When interstitial C near the interface of SiO2 on 4H-SiC(1-100) (0.9 Å into the 4H-SiC from interface 1, bonded to 3 C at charge +2, bonded to 3 C + 1 Si at charge -4) is calculated with HSE06 (remark: one site in one model; the defect moves or rebonds away from this site; this method missed its lab check), the isotropic C1̄3 hyperfine coupling of the atom with the most spin at charge state -3 is 65.9 MHz.